Computed values

In6GaP5As2 (space group Cm), neutral As-on-P antisite defect (site 4 of 5), 42-atom cell, from the pure elements | PET-OMAD-S+D3(BJ) (machine-learned potential) | formation energy E_f: 0.13 eV